Calculated properties

crystal  space group  case  functional  remark  result
Co (cobalt)  P63/mmc, No. 194  brittle cleavage along a (0001) sheet of Pt solutes occupying Co lattice sites, 4.78 Pt atoms/nm² (1 per 4 primitive surface cells), charge-neutral supercell, cleaved between atomic layers 1.98 Å apart  r²SCAN+rVV10 on rescaled PBEsol geometries  not checked against measurements  change in work of separation per Pt solute atom vs. the undoped crystal, without surface relaxation -0.50 eV; critical cleavage stress σc for rigid separation, estimated at the PBEsol peak-stress opening 33.8 GPa; relative change in cohesive strength vs. the pure crystal (estimated at the separation where the PBEsol traction peaks) -8.3 %
Ru  P63/mmc  cleavage through a sheet of Pt on Ru sites in the (0001) plane, 3.95 Pt per nm² or 1 per 4 primitive cells of the plane, neutral cell, cut between atomic planes 2.13 Å apart  r²SCAN+rVV10 on r²SCAN geometries  not checked against measurements  change in work of separation per Pt solute atom vs. the undoped crystal, without surface relaxation -0.87 eV; σ_max of the rigid traction–separation curve (estimated at the r²SCAN peak position) 39.7 GPa; relative change in cohesive strength vs. the pure crystal (estimated at the r2SCAN peak-stress separation) -5.5 %